Computed values

HLE16 run on MgCdTe2 [Cm], (010) surface, 11.4 Å film finished: ionization energy = 6.90 eV
DFT (r2SCAN) run on AlBiSe [P21/m, #11], sheet, 1L nanosheet finished: ionization energy = 4.49 eV